DFT results

At the PET-OMat-S (machine-learned potential) level, Sc3Ir2Zn [No. 123] (with the lattice vectors of Sc3Co2Zn) shows a Hill-averaged shear modulus GH of 75.41 GPa, an E_Hill of 195.2 GPa, a c11 of 234.8 GPa, a c12 of 132.8 GPa, a c13 of 116.8 GPa and a c33 of 221.6 GPa.